First-principles data

HISS gives C on O's site near the interface of amorphous HfO2 on amorphous InGa3Zn2O8 (1.9 Å into the amorphous InGa3Zn2O8 from interface 1) (remark: one site in one model; the glass itself may hold the carrier; includes a wider rearrangement of the stack; an unsure charge correction; the same calculation in HSE06 missed its lab check) a transition level above valence band of amorphous InGa3Zn2O8 (+6/+4) of 3.23 eV.